Ga₂AsSb/GaInAs₂ (cation first, ε = +2.5% in GaInAs₂); GGA-PBEsol; magnitude of the barrier-layer strain εb 2.28 %
cation-first AlInAs₂/AlIn₃As₄ heterojunction with Ge–Ge pairs at +0.25% substrate strain; GGA-PBEsol; magnitude of the barrier-layer strain εb 2.01 %